First-principles data

Task: estimate the HISS result for N on O's site in amorphous In-Ga oxide (In:Ga = 1:5) (at an O site originally bonded to Ga at 1.83 Å, Ga at 1.95 Å, Ga at 1.95 Å) (remark: a learned potential made the glass; not checked against measurements, and a related check on crystals missed; a single hole may be bound too weakly; one site in one model).
Answer: effective Hubbard correlation energy U of the defect 0.94 eV

Task: estimate the HSE06 hybrid DFT result for H in an interstitial position next to a N dopant on an O site in alpha-quartz silica (charge -1, spin 1/2, about C1 symmetry, nucleus: Si with 4 O at 1.66 to 1.70 Å, 2.29 Å from the atom with the most spin) (remark: this charge is never the stable one; the isotropic part lacks core polarization).
Answer: isotropic hyperfine interaction with the ²⁹Si nucleus -600 MHz and anisotropic ²⁹Si hyperfine constant b (A∥ = a + 2b) -31.5 MHz